Crystal, Space group, System, Functional, Remark, Result
amorphous Co35W65, -, "melt-quenched, begun with parallel moments, atoms at rest", r²SCAN + Kubo-Greenwood on PBEsol geometries, the same calculation in PBEsol missed its lab check on glasses; not fully relaxed; this functional tends to overestimate metals' moments; a learned potential made the glass, "spin-resolved residual resistivity, spin parallel to the initial moments 260 μΩ-cm; single-channel residual resistivity for spin opposite to the starting moments 280 μΩ-cm"
Al3V, I4/mmm, "antisite disorder, D022 structure, long-range order parameter 0.75, where 1 is ordered and 0 random, begun with parallel moments, atoms at rest, averaged over directions", r²SCAN + Kubo-Greenwood on PBEsol geometries, "not checked against measurements; unreliable and perhaps mostly an artifact, as the method gives even the perfect crystal a sizable resistivity; the host has few or slow carriers, so it may be off severalfold; some moments ended antiparallel, which may not be the lowest order; this functional tends to overestimate metals' moments", spin-up residual resistivity (spin parallel to the initial moments) 540 μΩ-cm; residual resistivity ρ_↓ of the spin channel antiparallel to the initial magnetic moments 560 μΩ-cm
ruthenium (Ru), #194, "Co randomly substituted for Ru, concentration of 12.0 per 100 lattice sites, magnetic moments initialized parallel, no lattice vibrations, isotropic average", r²SCAN + Kubo-Greenwood on PBEsol geometries, functionals differ widely on it; this functional tends to overestimate metals' moments, spin-up residual resistivity (spin parallel to the initial moments) 68 μΩ-cm; residual resistivity ρ_↓ of the spin channel antiparallel to the initial magnetic moments 4.5 μΩ-cm
Cr3Si as a non-crystalline solid, -, "rapidly quenched liquid, ferromagnetic starting configuration, no atomic motion", r²SCAN + Kubo-Greenwood on PBEsol geometries, "the same calculation in PBEsol missed its lab check on glasses; from only one cell; some moments ended antiparallel, which may not be the lowest order; this functional tends to overestimate metals' moments; a learned potential made the glass", "spin-resolved residual resistivity, spin parallel to the initial moments 360 μΩ-cm; single-channel residual resistivity for spin opposite to the starting moments 350 μΩ-cm"
aluminum (Al), #225, "Co randomly substituted for Al, concentration of 2.9 per 100 lattice sites, magnetic moments initialized parallel, no lattice vibrations, isotropic average", r²SCAN + Kubo-Greenwood on PBEsol geometries, this functional tends to overestimate metals' moments, spin-up residual resistivity (spin parallel to the initial moments) 14 μΩ-cm; residual resistivity ρ_↓ of the spin channel antiparallel to the initial magnetic moments 26 μΩ-cm
Ru2Al3, I4/mmm, "randomly placed Ru atoms on Al sites, 6.0 per 100 lattice sites, or 10% of the Al sites, begun with parallel moments, atoms at rest, averaged over directions", LDA + Kubo-Greenwood on PBEsol geometries, "over 15% unsure, as the sampled cells differ", spin-up residual resistivity (spin parallel to the initial moments) 360 μΩ-cm; residual resistivity ρ_↓ of the spin channel antiparallel to the initial magnetic moments 360 μΩ-cm
amorphous Co65Ti35, -, "melt-quenched, begun with parallel moments, atoms at rest", PBEsol + Kubo-Greenwood, this method missed its lab check on glasses; a learned potential made the glass, "spin-resolved residual resistivity, spin parallel to the initial moments 310 μΩ-cm; single-channel residual resistivity for spin opposite to the starting moments 290 μΩ-cm"
copper (Cu), #225, "Mo randomly substituted for Cu, concentration of 5.8 per 100 lattice sites, magnetic moments initialized parallel, no lattice vibrations, isotropic average", r²SCAN + Kubo-Greenwood on PBEsol geometries, this functional tends to overestimate metals' moments; relaxed without spin, spin-up residual resistivity (spin parallel to the initial moments) 180 μΩ-cm; residual resistivity ρ_↓ of the spin channel antiparallel to the initial magnetic moments 180 μΩ-cm
Al3Zr4, #191, "vacancies created by randomly removing Zr atoms, defect concentration 11% on the Zr sublattice, 6.2 per 100 sites overall, FM starting configuration, frozen lattice, orientationally averaged", r²SCAN + Kubo-Greenwood on PBEsol geometries, "some moments ended antiparallel, which may not be the lowest order; many defects may have changed form on relaxing; this functional tends to overestimate metals' moments; relaxed without spin", spin-up residual resistivity (spin parallel to the initial moments) 310 μΩ-cm; residual resistivity ρ_↓ of the spin channel antiparallel to the initial magnetic moments 310 μΩ-cm
Ni60Al15O25 as a non-crystalline solid, -, "rapidly quenched liquid, ferromagnetic starting configuration, no atomic motion", LDA + Kubo-Greenwood on PBEsol geometries, "the same calculation in PBEsol missed its lab check on glasses; its elements have begun to separate, so it may depend on the cell's size; a learned potential made the glass", "spin-resolved residual resistivity, spin parallel to the initial moments 620 μΩ-cm; single-channel residual resistivity for spin opposite to the starting moments 300 μΩ-cm"
CoSi2, Fm-3m, "antisite disorder, long-range order parameter 0.89, where 1 is ordered and 0 random, begun with parallel moments, atoms at rest, averaged over directions", r²SCAN + Kubo-Greenwood on PBEsol geometries, not checked against measurements; this functional tends to overestimate metals' moments, spin-up residual resistivity (spin parallel to the initial moments) 130 μΩ-cm; residual resistivity ρ_↓ of the spin channel antiparallel to the initial magnetic moments 190 μΩ-cm
titanium trialuminide (Al3Ti), #139, "chemical (antisite) disorder, D0₂₂, LRO parameter 0.50 (1 = perfect order, 0 = random), FM starting configuration, no lattice vibrations, orientation-averaged", PBEsol + Kubo-Greenwood, "not checked against measurements; a cell changed shape, which a film might not allow; relaxed without spin", spin-up residual resistivity (spin parallel to the initial moments) 290 μΩ-cm; residual resistivity ρ_↓ of the spin channel antiparallel to the initial magnetic moments 290 μΩ-cm